Simulation summary

At the DFT-PBEsol level, La2PdCoSi4 [Amm2] shows an atomic volume of 18 A^3/atom. According to DFT-PBEsol, half-Heusler MnNiSb [F4̄3m] (remark: without LO-TO splitting) has a top zone-centre optical mode of 241 cm-1.